Relaxed structures from a DFT study of acetylacetone (enol) adsorbed on bare Ge(111), with adatoms and rest atoms (2×2)

They can include metastable forms and reference structures, such as a clean host or a free molecule. Learned potentials proposed many of the starting structures, and made any amorphous part.

A slab (C5Ge75H20O2), relaxed in r2SCAN+rVV10 with the first 36 atoms held:
102
Lattice="13.8561 0 0 -6.928 11.9997 0 0 0 31" pbc="T T F"
H 0.021 0.011 5.003
H 6.934 0.01 5
H 3.463 1.998 5.003
H 10.391 2.024 5.003
H 0.006 4.01 5
H 6.949 4.011 5.003
H 3.463 6.024 5.003
H 10.391 5.998 5.003
H 0.021 8.011 5.003
H 6.934 8.01 5
H -3.465 10.024 5.003
H 3.463 9.998 5.003
Ge 0 0 6.544
Ge 6.928 0 6.544
Ge 3.464 2 6.544
Ge 10.392 2 6.544
Ge 0 4 6.544
Ge 6.928 4 6.544
Ge -3.464 6 6.544
Ge 3.464 6 6.544
Ge 0 8 6.544
Ge 6.928 8 6.544
Ge -3.464 10 6.544
Ge 3.464 10 6.544
Ge 4.619 0 7.36
Ge 11.547 0 7.36
Ge 1.155 2 7.36
Ge 8.083 2 7.36
Ge -2.309 4 7.36
Ge 4.619 4 7.36
Ge 1.155 6 7.36
Ge 8.083 6 7.36
Ge -2.309 8 7.36
Ge 4.619 8 7.36
Ge -5.773 10 7.36
Ge 1.155 10 7.36
Ge 4.69 0.005 9.786
Ge 8.033 1.936 9.801
Ge 1.135 2.043 9.786
Ge -2.236 4.006 9.792
Ge 4.627 4.003 9.836
Ge 1.12 5.938 9.795
Ge 8.046 6.079 9.801
Ge -2.316 8.018 9.841
Ge 4.703 8.014 9.8
Ge 8.051 9.946 9.787
Ge 1.11 10.072 9.801
Ge 4.617 11.994 9.832
Ge 9.232 4.002 10.239
Ge 2.312 8.005 10.241
Ge -4.604 11.985 10.288
Ge 9.253 0.005 10.729
Ge 5.755 2.012 10.745
Ge 12.697 1.987 10.68
Ge 2.325 3.995 10.698
Ge -1.166 6.024 10.709
Ge 5.763 5.991 10.732
Ge -4.606 8.014 10.743
Ge -1.171 9.998 10.745
Ge 5.776 10.023 10.743
Ge 2.325 0.002 12.63
Ge 9.22 4.021 12.629
Ge 2.326 8.039 12.629
Ge 9.056 0.002 13.232
Ge -1.14 2.013 13.158
Ge 2.288 3.996 13.186
Ge -1.126 5.964 13.211
Ge 5.863 6.162 13.238
Ge 5.878 9.892 13.249
Ge 5.832 1.861 13.254
Ge 9.078 8.045 13.255
Ge -1.108 10.159 13.259
Ge 0.158 0.009 13.818
Ge 3.393 1.873 13.839
Ge 10.307 2.093 13.777
Ge 7.013 4.004 13.77
Ge 10.302 5.93 13.796
Ge 3.423 6.121 13.788
Ge 0.122 8.047 13.79
Ge 3.43 9.936 13.781
Ge -3.549 10.146 13.85
Ge 0.01 3.96 14.048
Ge 6.922 0.006 14.492
Ge 6.927 8.015 14.49
Ge 9.217 4.002 15.218
Ge 2.328 8.015 15.223
Ge 2.147 0.25 15.445
C 0.221 3.828 16.157
H 0.048 5.973 16.345
O 1.597 3.891 16.416
H -1.498 5.111 16.467
C -0.441 2.584 16.609
H 1.891 2.98 16.61
H -1.521 2.642 16.701
C -0.437 5.072 16.726
O 1.495 1.254 16.939
C 0.146 1.429 16.994
H 6.528 11.363 16.988
C 13.246 0.273 17.56
H 12.171 0.451 17.555
H -0.339 5.061 17.815
H 13.574 0.087 18.586

A slab (C5Ge75H20O2), relaxed in r2SCAN+rVV10 with the first 36 atoms held:
102
Lattice="13.8561 0 0 -6.928 11.9997 0 0 0 31" pbc="T T F"
H 0.021 0.011 5.003
H 6.934 0.01 5
H 3.463 1.998 5.003
H 10.391 2.024 5.003
H 0.006 4.01 5
H 6.949 4.011 5.003
H 3.463 6.024 5.003
H 10.391 5.998 5.003
H 0.021 8.011 5.003
H 6.934 8.01 5
H -3.465 10.024 5.003
H 3.463 9.998 5.003
Ge 0 0 6.544
Ge 6.928 0 6.544
Ge 3.464 2 6.544
Ge 10.392 2 6.544
Ge 0 4 6.544
Ge 6.928 4 6.544
Ge -3.464 6 6.544
Ge 3.464 6 6.544
Ge 0 8 6.544
Ge 6.928 8 6.544
Ge -3.464 10 6.544
Ge 3.464 10 6.544
Ge 4.619 0 7.36
Ge 11.547 0 7.36
Ge 1.155 2 7.36
Ge 8.083 2 7.36
Ge -2.309 4 7.36
Ge 4.619 4 7.36
Ge 1.155 6 7.36
Ge 8.083 6 7.36
Ge -2.309 8 7.36
Ge 4.619 8 7.36
Ge -5.773 10 7.36
Ge 1.155 10 7.36
Ge 4.692 0.004 9.792
Ge 11.553 0.004 9.838
Ge 8.043 1.933 9.795
Ge 1.119 2.073 9.79
Ge -2.229 4.002 9.796
Ge 4.621 4.003 9.84
Ge 1.12 5.931 9.797
Ge 8.047 6.076 9.796
Ge -2.309 8.006 9.838
Ge 4.701 8.004 9.796
Ge 8.049 9.938 9.791
Ge 1.116 10.072 9.795
Ge 2.304 0.007 10.246
Ge 9.236 4.001 10.234
Ge 2.31 8.002 10.236
Ge 9.259 0.002 10.723
Ge 5.763 2.014 10.73
Ge 12.699 1.988 10.733
Ge 2.329 3.999 10.737
Ge -1.161 6.018 10.723
Ge 5.768 5.988 10.73
Ge -4.601 8.006 10.735
Ge -1.163 9.991 10.729
Ge 5.771 10.017 10.728
Ge 2.327 0.013 12.611
Ge 9.243 4.009 12.619
Ge 2.317 8.014 12.623
Ge 9.084 0.009 13.222
Ge 5.864 1.862 13.233
Ge -1.065 2.143 13.239
Ge 2.154 4.001 13.243
Ge -1.063 5.862 13.221
Ge 5.864 6.152 13.233
Ge 9.081 8.022 13.236
Ge 5.867 9.859 13.229
Ge -1.077 10.147 13.229
Ge 3.419 1.9 13.788
Ge 10.347 2.096 13.773
Ge 7.034 4.005 13.773
Ge 10.343 5.923 13.752
Ge 3.418 6.094 13.77
Ge 0.105 8.008 13.766
Ge 3.424 9.92 13.77
Ge -3.516 10.111 13.783
Ge -6.807 11.996 13.759
Ge 0.002 4.008 14.484
Ge 6.936 8.005 14.49
Ge 0.015 11.996 14.465
Ge 9.244 4.011 15.2
Ge 2.318 8.007 15.201
Ge -4.606 11.964 15.239
H -2.108 6.787 16.19
H 4.916 0.923 16.987
C -1.826 7.253 17.139
H -0.744 7.347 17.185
O -3.81 8.518 17.197
C -2.5 8.567 17.267
H -4.117 9.481 17.306
C -1.834 9.76 17.464
H -0.755 9.761 17.52
O -3.817 10.999 17.526
C -2.552 10.974 17.607
C 5.094 0.264 17.842
H -2.175 6.584 17.93
H 6.166 0.133 17.961
H 4.669 0.756 18.718

A slab (C5Ge75H20O2), relaxed in r2SCAN+rVV10 with the first 36 atoms held:
102
Lattice="13.8561 0 0 -6.928 11.9997 0 0 0 31" pbc="T T F"
H 0.021 0.011 5.003
H 6.934 0.01 5
H 3.463 1.998 5.003
H 10.391 2.024 5.003
H 0.006 4.01 5
H 6.949 4.011 5.003
H 3.463 6.024 5.003
H 10.391 5.998 5.003
H 0.021 8.011 5.003
H 6.934 8.01 5
H -3.465 10.024 5.003
H 3.463 9.998 5.003
Ge 0 0 6.544
Ge 6.928 0 6.544
Ge 3.464 2 6.544
Ge 10.392 2 6.544
Ge 0 4 6.544
Ge 6.928 4 6.544
Ge -3.464 6 6.544
Ge 3.464 6 6.544
Ge 0 8 6.544
Ge 6.928 8 6.544
Ge -3.464 10 6.544
Ge 3.464 10 6.544
Ge 4.619 0 7.36
Ge 11.547 0 7.36
Ge 1.155 2 7.36
Ge 8.083 2 7.36
Ge -2.309 4 7.36
Ge 4.619 4 7.36
Ge 1.155 6 7.36
Ge 8.083 6 7.36
Ge -2.309 8 7.36
Ge 4.619 8 7.36
Ge -5.773 10 7.36
Ge 1.155 10 7.36
Ge 4.7 0.009 9.797
Ge 11.55 0.008 9.84
Ge 8.046 1.935 9.791
Ge 1.117 2.074 9.796
Ge -2.235 4.006 9.792
Ge 4.625 4.006 9.838
Ge 1.115 5.935 9.795
Ge 8.051 6.07 9.791
Ge -2.308 8.004 9.838
Ge 4.702 8.006 9.796
Ge 8.047 9.933 9.796
Ge 1.123 10.076 9.797
Ge 2.31 0.002 10.236
Ge 9.234 3.997 10.245
Ge 2.312 8.001 10.235
Ge 9.258 0.009 10.738
Ge 5.771 2.021 10.734
Ge 12.694 1.994 10.73
Ge 2.332 4.005 10.724
Ge -1.162 6.018 10.729
Ge 5.772 5.991 10.726
Ge -4.6 8.002 10.733
Ge -1.16 9.99 10.723
Ge 5.768 10.021 10.73
Ge 2.32 0.031 12.622
Ge 9.255 4.023 12.611
Ge 2.319 8.03 12.621
Ge 9.084 0.026 13.245
Ge 5.869 1.876 13.241
Ge -1.066 2.158 13.234
Ge 2.156 4.018 13.223
Ge -1.071 5.871 13.228
Ge 5.863 6.161 13.228
Ge 9.082 8.006 13.235
Ge 5.87 9.868 13.233
Ge -1.066 10.156 13.223
Ge 0.109 0.014 13.772
Ge 3.424 1.93 13.78
Ge 10.345 2.125 13.784
Ge 7.049 4.023 13.761
Ge 10.345 5.915 13.783
Ge 3.421 6.105 13.763
Ge 0.107 8.009 13.762
Ge 3.424 9.931 13.776
Ge -3.515 10.101 13.753
Ge 6.931 0.007 14.484
Ge 0.016 4.018 14.469
Ge 6.938 8.009 14.489
Ge 2.316 0.005 15.202
Ge 9.254 4.06 15.238
Ge 2.32 8.007 15.199
H -1.973 9.262 16.215
H 11.818 3.103 17.007
O -3.719 7.555 17.168
H -0.624 8.649 17.202
C -1.703 8.772 17.155
H 9.803 6.601 17.273
C -2.412 7.475 17.266
O 10.061 5.078 17.508
C -1.78 6.266 17.478
C -2.532 5.071 17.61
H -0.703 6.239 17.556
C -1.851 3.764 17.859
H -0.776 3.868 17.99
H -2.035 9.437 17.957
H 11.559 3.29 18.736

A slab (C5Ge75H20O2), relaxed in r2SCAN+rVV10 with the first 36 atoms held:
102
Lattice="13.8561 0 0 -6.928 11.9997 0 0 0 31" pbc="T T F"
H 0.021 0.011 5.003
H 6.934 0.01 5
H 3.463 1.998 5.003
H 10.391 2.024 5.003
H 0.006 4.01 5
H 6.949 4.011 5.003
H 3.463 6.024 5.003
H 10.391 5.998 5.003
H 0.021 8.011 5.003
H 6.934 8.01 5
H -3.465 10.024 5.003
H 3.463 9.998 5.003
Ge 0 0 6.544
Ge 6.928 0 6.544
Ge 3.464 2 6.544
Ge 10.392 2 6.544
Ge 0 4 6.544
Ge 6.928 4 6.544
Ge -3.464 6 6.544
Ge 3.464 6 6.544
Ge 0 8 6.544
Ge 6.928 8 6.544
Ge -3.464 10 6.544
Ge 3.464 10 6.544
Ge 4.619 0 7.36
Ge 11.547 0 7.36
Ge 1.155 2 7.36
Ge 8.083 2 7.36
Ge -2.309 4 7.36
Ge 4.619 4 7.36
Ge 1.155 6 7.36
Ge 8.083 6 7.36
Ge -2.309 8 7.36
Ge 4.619 8 7.36
Ge -5.773 10 7.36
Ge 1.155 10 7.36
Ge 4.688 0.025 9.777
Ge 11.553 0.003 9.835
Ge 8.045 1.941 9.788
Ge 1.117 2.083 9.79
Ge -2.226 4.006 9.796
Ge 4.621 4.01 9.831
Ge 1.138 5.959 9.81
Ge 8.046 6.076 9.785
Ge -2.298 8.002 9.823
Ge 4.666 8.004 9.815
Ge 8.038 9.939 9.798
Ge 1.137 10.049 9.803
Ge 2.303 0.012 10.226
Ge 9.237 4.008 10.228
Ge 2.302 8.007 10.444
Ge 9.255 0.007 10.698
Ge 5.768 2.024 10.722
Ge 12.696 1.986 10.724
Ge 2.329 4.001 10.724
Ge -1.148 6.019 10.728
Ge 5.776 5.992 10.711
Ge -4.588 8.004 10.695
Ge -1.168 10.011 10.655
Ge 5.753 10.01 10.745
Ge 9.28 3.972 12.611
Ge -4.626 11.986 12.61
Ge 2.371 7.911 12.87
Ge -1.12 10.181 13.12
Ge 9.095 0.016 13.186
Ge 5.87 1.846 13.221
Ge -1.048 2.15 13.222
Ge 2.199 3.965 13.21
Ge -1.081 5.822 13.241
Ge 5.898 6.091 13.192
Ge 9.109 7.987 13.179
Ge 5.905 9.854 13.263
Ge 7.067 3.971 13.75
Ge -0.029 8.042 13.67
Ge -3.523 10.081 13.733
Ge 0.12 0.009 13.779
Ge 3.428 1.881 13.764
Ge 10.372 2.08 13.762
Ge 10.342 5.892 13.763
Ge 3.442 9.963 13.795
Ge 3.518 5.947 13.877
Ge 6.999 7.956 14.437
Ge 0.014 11.96 14.422
Ge 0.052 3.984 14.478
Ge 9.245 3.986 15.195
Ge -4.59 11.988 15.195
Ge 1.688 8.785 15.408
C 3.237 6.314 15.918
O 2.052 7.095 16.024
H 4.597 8.01 15.977
H 3.909 4.309 16.444
H 5.331 6.473 16.446
C 4.417 7.066 16.499
C 3.064 4.981 16.555
H 1.023 6.117 17.096
C 2.021 4.538 17.285
H 1.089 2.642 17.462
O 0.92 5.269 17.567
H 4.206 7.283 17.551
H 2.855 2.607 17.674
C 1.95 3.176 17.878
H 1.797 3.241 18.957
